First-principles data

1. Co at the coincidence interface of Ru(0001) with N-terminated wurtzite AlN(000-1), one solute atom per 0.76 nm², matched at 4:3 surface cells, rotated by 30°, AlN strained by 0.5% and 0.5%: RPBE (remark: the same calculation in r2SCAN missed its lab check; an idealized interface, with no sites tried inside the AlN; includes a transfer of charge that parted faces wouldn't have) change in ideal work of separation per segregant atom, Rice-Wang thermodynamic model, segregant on the AlN fracture surface (negative if embrittling) -0.75 eV
2. wurtzite aluminum nitride, complex of Ge on the Al site and O on the N site (Ge_Al–O_N), most stable geometry for each charge state: HSE06 (remark: the pair may not be bound; its two charges lie on unlike sites or axes; not checked against measurements) (0/2+) defect level above the top of the valence band 3.07 eV, pressure coefficient of the (+2/0) charge transition level with respect to the valence band edge 14 meV/GPa, shift per unit pressure of the (+2/0) trap depth measured from the conduction band edge, EC − ET 29 meV/GPa
3. bare Mo(110) slab, MoOCl4 adsorbed on a full inhibitor layer of acetylacetone (enol) (bound by Hacac → C5H7O2* + ½ H2; 3.3 per nm²), 1.54 nm² slab cell, gas phase at 10 Pa: transition-state theory on rev-vdW-DF2//r2SCAN+rVV10 (remark: not checked against measurements; each molecule is taken to wait as the bound ion; the adsorbed precursor is ionized, so this holds only at about one per cell; with estimated vibrations) log10(equilibrium coverage) of the molecularly adsorbed species at 400 °C, as a fraction of sites and with reactions neglected -1.0
4. H-covered GaN(0001)-2×2 with N adatoms, reaction Mg(C5H5)2(g) + H* → MgC5H5* + C5H6(g) (exchange with a surface group; the molecule's C atom bonds to the surface group's H atom, and the rest of the molecule stays on the surface) at a surface N adatom, 1.05 nm² cell: r2SCAN+rVV10 ZPE contribution to the adsorption energy of the precursor state before reaction 0.00 eV, zero-point vibrational energy (ZPVE) correction to the reaction energy between separated reactants and separated products -0.04 eV
5. aluminum oxide, lattice O atom given an initial recoil energy, α-Al2O3 structure type, 4 coordinating Al atoms, supercell of 190 atoms at 0 K, initial momentum approx. 3° off one of its bonds in the direction of that neighbour, 3° from the vector to a coordinating atom, polar angle 120° from c, Al atom 1.9 Å ahead lying 0.1 Å off the recoil line, individual trajectory with initial kinetic energy 42.8 eV: r2SCAN (remark: not checked against measurements) max. PE over trajectory frames (perfect lattice taken as zero) 31.62 eV
6. gas-phase dissociative electron attachment e⁻ + Ti(vinyl)Cl3 → Ti(vinyl)Cl2 + Cl⁻: PBE0-D3(BJ)//ωB97X-D3(BJ) (remark: not checked against measurements) thermochemical threshold at 0 K 0.44 eV
7. aqueous cleavage of the Si-O bond of Si(OCH3)2(CH2OC(O)(C(CH3)(=CH2)))-OCH3 by acid hydrolysis with H3O⁺, explicit solvation by 3 further H2O, 1 mol dm⁻³ etchant, by an associative mechanism: ωB97M-V/SMD//B3LYP-D4 (remark: this method missed its lab check; probably too high, as the hydronium must stay beside the bond) gas-phase electronic contribution to ΔG‡ at 25 °C -66.3 kJ/mol, continuum solvation term of the activation Gibbs energy ΔG‡ at 25 °C 63.8 kJ/mol, zero-point energy contribution to the Gibbs free energy of activation at 25 °C 6.4 kJ/mol, finite-temperature enthalpy correction to the Gibbs free energy barrier (without ZPVE) at 25 °C -2.5 kJ/mol, contribution of the entropy of activation to ΔG‡ at 25 °C (−TΔS‡) 61.9 kJ/mol
8. Si-substituted Pca2₁ Hf0.5Zr0.5O2, 6.25% of cation sites, single-domain (001) epitaxial film at -3% in-plane biaxial strain, single Hf15Zr15Si2O64 SQS, 1 ∥ long axis, 3 ∥ polarization defined relative to the fluorite phase: r2SCAN (remark: not checked against measurements) C11 438 GPa, C22 372 GPa, C33 362 GPa, C23 152 GPa, C13 129 GPa, C12 194 GPa